DFT results

Task: estimate the DFT-LDA result for a (111)-oriented film of palladium (about 11 Å thick, with Ni for the outermost Pd).
Answer: density of states within about 0.2 eV of the Fermi level 2.022 states/eV per atom, spin polarisation near the Fermi level -65.43 % and largest spin moment on one atom 0.881 μB

Task: estimate the r2SCAN+D3(BJ) result for a (0001)-oriented film of tellurium (about 12 Å thick, with S for the outermost Te) (remark: doubtful).
Answer: density of states within about 0.2 eV of the Fermi level 0.080 states/eV per atom

Q: What does DFT (PBEsol) give for the (010) facet of CoNiB$_{2}$ (space group #38) (5.7 Å film)?
A: The density of states within about 0.2 eV of the Fermi level is 0.662 states/eV per atom.

Task: estimate the DFT (PBE) result for the (11$\bar{2}$0) facet of omega-titanium (6.8 Å film).
Answer: density of states within about 0.2 eV of the Fermi level 1.822 states/eV per atom